Calculated properties

MnCoTe₂ in P3̄m1 / RPBE / N(E) within ~0.2 eV of E_F 0.427 states/eV per atom / mean carrier speed at the Fermi energy 4.913 10⁵ m/s / degree of spin polarisation around E_F 45.59 % / largest atomic spin magnetic moment 4.243 μB